Simulation summary

Compound & Symmetry & Theory & Result \\
\hline
WNiSi & Pnma & r²SCAN & volume per atom 13 Å^3/atom \\
InPSe₅Ti & C2/m & r2SCAN+rVV10 & distance to the convex hull 135 meV/atom; cohesive energy E$_{c}$ 3.69 eV per atom; mass density 4.54 g cm⁻³ \\